Within r²SCAN+rVV10, the (010) surface of Pt2GeTe in Pmc21 is found to have a work function φ of 4.7 eV.